With r2SCAN+rVV10//rev-vdW-DF2, we obtain for Al(CH3)2* → Al(CH3)* + CH3* on the Al/Cu-terminated θ-CuAl2(101) surface (remark: this method puts whole depositions too far uphill) a reaction energy (each species adsorbed separately) of -0.24 eV.

With rev-vdW-DF2, we obtain for the decomposition of surface-bound CH3CH2I to surface-bound C2H5 and I on Ru(0001) with 2.9 coadsorbed PF3 per nm² (1.02 nm² cell) (remark: not checked against measurements) a reaction energy (each species adsorbed separately) of -1.55 eV.